Calculated properties

GGA-PBEsol gives La4Y3ScO12 (P-1) an energy of mixing ΔE$_{mix}$ (reference states: LaScO$_{3}$ and LaYO$_{3}$, both in space group Pnma) of 10.11 meV per atom.